Simulation summary

According to PBEsol, VW (P4/nmm, no. 129) has a resistivity from phonons at 300 K (in the basal plane) of 7.137 μΩ cm, a resistivity from phonons at 300 K (along c) of 7.010 μΩ cm, an electron-phonon coupling constant λ of 0.366 and an electrons' mean free path at 300 K of 9.688 nm.

According to PBEsol, Ti₃Cu₃SiGe₂ (P-62m, no. 189) (using the Sc₃Cu₃SiGe₂ cell parameters) (remark: doubtful) has a resistivity from phonons at 300 K (in the basal plane) of 450.5 μΩ cm, a resistivity from phonons at 300 K (along c) of 96.76 μΩ cm, an electron-phonon coupling constant λ of 0.726 and an electrons' mean free path at 300 K of 1.160 nm.